compound; symmetry; theory; effective mass of electrons in the (001) plane [m0]
TlNiAsBr6; P312; r2SCAN+U+rVV10; 9.8